At the PBEsol level, Ag3 Au1 K4 S8 Zr2 (C2) (-0.8% [001] uniaxial strain) shows a maximum distance from S to its first-shell neighbors of 2.550 Å and an average strain perpendicular to the loading direction of 0.189 %. According to r2SCAN, Cu3 S4 Sb1 (P-43m) (-3% biaxial strain parallel to (110)) (remark: doubtful) has a maximum distance from S to its first-shell neighbors of 2.455 Å. At the HSE06+D3 level, CS2 (carbon disulfide) (Cmce) (pressure: 4 GPa) shows a maximum distance from S to its first-shell neighbors of 1.538 Å and a ΔV/V of -30.63 %. According to HSE06, Cu4Zr2Te5S (Cm) (+4.5% biaxial strain in the (001) plane) has a maximum distance from S to its first-shell neighbors of 2.703 Å and a strain perpendicular to the (001) plane of -3.080 %. According to HSE06+D3, O4 S1 Te1 (C2/c) (pressure: 4 GPa) has a maximum distance from S to its first-shell neighbors of 1.434 Å and a ΔV/V of -21.51 %. At the r2SCAN level, ordered ScSe0.2S0.8 (Immm) shows a maximum distance from S to its first-shell neighbors of 2.636 Å. According to r2SCAN, Be1 Hg4 S2 Se3 (Imm2) (pressure: 4 GPa) has a maximum distance from S to its first-shell neighbors of 2.518 Å and a ΔV/V of -5.859 %. At the r2SCAN+D3(BJ) level, ordered CuVSe1.5S1.5 (Pm) (+0.75% [001] uniaxial strain) shows a maximum distance from S to its first-shell neighbors of 2.400 Å and an average strain perpendicular to the loading direction of -0.260 %. At the r2SCAN+D3(BJ) level, S (P-1) (at 0.5 GPa) shows a maximum distance from S to its first-shell neighbors of 2.053 Å and a ΔV/V of -3.984 %. At the r2SCAN+rVV10 level, Mo1 Nb1 S8 Ti2 (Pmm2) (-1% [100] uniaxial strain) shows a maximum distance from S to its first-shell neighbors of 2.483 Å and an average strain perpendicular to the loading direction of 0.235 %.